[SevenNet-0 (machine-learned potential)] tetragonal SrCu₂O₄ (I4₁/a, tetragonal): E_f = -1.30 eV per atom
[HSE06] CaNiBr6 (R-3): E_f = -0.93 eV per atom
[LDA] InMn2Rh3 (P4/mmm) (remark: doubtful: it includes the strain energy of another functional's geometry): E_f = -0.04 eV per atom
[PET-OMat-S (machine-learned potential)] rhombohedral PtNi₃S₆ (R-3, rhombohedral), R-3 atomic arrangement with 50% mixed pairs: E_f = -0.28 eV per atom